First-principles data

With GGA-PBE, we obtain for CdZnSi2O6 in R3 an electron effective mass of 0.32 m₀.
Calculations on Pb2GeGa5 in P3m1 with MS2 (remark: doubtful: it includes the strain energy of another functional's geometry) yield a formation energy of 0.15 eV/atom.
Calculations on Pd3NiGe4 in Pm (at a pressure of 7.5 GPa) with GGA-PBEsol yield a N(E) within ~0.2 eV of EF of 0.262 states/eV per atom.
Calculations on HfGe2SiO8 in Cmmm (uniaxial [010] strain of +3.6%) with HSE06@PBE yield a calculated bandgap energy of 4.11 eV.